Ru-on-Ru(0001) ALD (thermal, first reactant Ru(cod)(CO)3, second O2, third NH3), doses: 10 Pa for 2 s then 100 Pa for 10 s then 100 Pa for 10 s, with 5 s purges, cod: 1,5-cyclooctadiene by a mean-field microkinetic model on rev-vdW-DF2 (worse than guessing on published processes) (remark: this model missed its lab check; the model has no sink for the precursor's carbon, so any that stays limits growth; no growth of Ru, with solid RuO2 favoured; that may be false, as this functional puts deposition too far uphill) → net GPC (Ru, 100 °C) 0.00 atoms/nm², net GPC (Ru, 200 °C) 0.00 atoms/nm²
thermal ALD of RuSi on Ru/Si-terminated CsCl-type RuSi(110) from RuCp2, then SiH3Cl, doses: 10 Pa for 2 s then 100 Pa for 10 s, with 5 s purges by a mean-field microkinetic model on RPBE//rev-vdW-DF2 (worse than guessing on published processes) (remark: this model missed its lab check; growth from the precursor alone may be false; the model has no sink for the precursor's carbon, so any that stays limits growth; some by-products' volatility is assumed; saturation is unsure, as dense layers rebuild the surface; no growth of RuSi; that may be false, as this functional puts deposition too far uphill) → net GPC (Ru, 400 °C) 0.00 atoms/nm², net GPC (Si, 400 °C) 0.00 atoms/nm²